Calculated properties

Within hybrid DFT (HSE06), Mg$_{3}$Al$_{2}$Se$_{6}$ (#146) is found to have a bulk modulus of 35 GPa.